Calculated properties

Crystal, Case, Theory, Remark, Quadrupole coupling C_Q of ¹⁷O [MHz]
a-InGaZnO4 at a low density of 5.53 g/cm³, "O atom (bonded to 3 In and 1 Zn at 1.92 to 2.33 Å), defect-free, melt-quenched sample 8", HSE06 on r²SCAN geometries, "such values missed their lab check; a learned potential made the glass; the sign means little, as η is near 1", -1.95